Simulation summary

According to PBEsol + defect scattering theory, Zr_i in zirconium trialuminide (Al3Zr) in I4/mmm, tetragonal (ZrAl3 prototype, tI16) (remark: not checked against measurements; another form may be the real one) has a Δρ_0,avg/c in the dilute limit of 18.3 μΩ cm per at.%.

At the PBEsol (partly with r2SCAN force constants) + T-matrix and Boltzmann transport level, Si_Al in zinc blende aluminum antimonide (q = +1, defect density 1×10²⁰ cm⁻³, without phonon-carrier scattering) (remark: the same calculation in r2SCAN missed its lab check on dopants that give free carriers; the defect's scattering is probably a little low) shows a phonon thermal conductivity at 200 K of 54.1 W/(m K), a phonon thermal conductivity at 400 K of 25.0 W/(m K) and a phonon thermal conductivity at 600 K of 15.6 W/(m K).

At the B3LYP-D4/C-PCM level, the transition state in the aqueous cleavage of the Si-O bond of Si(CH3)3-OSi(OH)3 (a cluster model of a silylated oxide or low-k film) by H3PO4 with H3O⁺ (3 further explicit waters, etchant at 1 mol/L, its parts already together, direct path with no adduct; at this point: Si-O forms, Si-O breaks and 2 H transfers) shows a distance between the central Si and the leaving O of 1.934 Å, an imaginary frequency (absolute value) of 117 cm⁻¹, a forming Si–O bond distance of 2.279 Å and a bond angle between the attacking and departing groups of 173 degrees.

At the ωB97M-V//r2SCAN+rVV10 level, SiMe3(NMe2) adsorbed on bare amorphous InGaZnO4 (molecular adsorption, coverage 0.86 nm⁻²) (remark: not checked against measurements; one small patch, and a learned potential made the glass) shows an adsorption energy (negative if bound) of -2.01 eV.

At the HSE06 hybrid DFT level, substitutional point defect Nb_B in an unsupported h-BN monolayer (remark: the conduction band edge is a weakly bound state; such values missed their lab check) shows a transition level ε(2+/1+) measured down from the CBM of 6.97 eV, a transition level ε(1+/0) measured down from the CBM of 3.82 eV and a transition level ε(0/1−) measured down from the CBM of 0.98 eV.

At the r2SCAN meta-GGA level, W_Ti in titanium aluminum nitride (TiAlN2) in I41/amd, tetragonal (ordered phase of the alloy) (remark: not checked against measurements) shows a W impurity formation energy, referenced to bulk W and bulk Ti of 3.55 eV.

At the transition-state theory on rev-vdW-DF2//r2SCAN+rVV10 level, the reaction O-H* + Mo(C6H6)2 → O-Mo(C6H6)(C6H6·H)* on β-phase Si3N4(0001) covered by 6.0 OH and 6.0 NH per nm² (1.50 nm² periodic slab, gas held at 10 Pa) (remark: this method missed its lab check on sticking probabilities; a lower path may exist; a structure isn't fully relaxed; the product can fall back, so it assumes a further step that takes 1 s; the slab has a lower form) shows a log10(net TOF / s⁻¹) at 150 °C, without competing reactions of -13.6, a log10(net TOF / s⁻¹) at 250 °C, without competing reactions of -13.6, a log10(net TOF / s⁻¹) at 350 °C, without competing reactions of -13.6 and a log10(net TOF / s⁻¹) at 450 °C, without competing reactions of -13.6.

According to r2SCAN+rVV10, the reaction O-[C6H12BO2]* + MoCl5 → O-MoCl4* + [C6H12BO2]Cl at a full inhibitor layer of pinacolborane (bound by HBpin + H* → BC6H12O2* + H2; 2.8 per nm²) on a-SiO2 with a surface OH coverage of 4.1 per nm² (supercell area of 1.45 nm²) (remark: not checked against measurements; one patch of a glass that a learned potential made; the reference layer relaxed to a lower form; the slab has a lower form) has a TS energy relative to separated reactants of 1.46 eV, an E_a from the adsorbed state of 2.09 eV, a reaction energy to the adsorbed products, relative to the separated reactants of 0.72 eV and a reaction energy from the separated reactants to the separated products of 0.57 eV.